First-principles data

Formula & Space group & Method & m*_DOS,h [mₑ] & Effective density of states for holes at room temperature [per cm³] & Energy offset between the first and second valence bands [eV] \\
\hline
CaB2O(OH)6·2H2O & P-1 & r2SCAN+rVV10 & 11 & 9.7e+20 & 0.05 \\
C2H6Ag2N12 & C2/c & r2SCAN+rVV10 & 1.9 & 6.5e+19 & 0.09 \\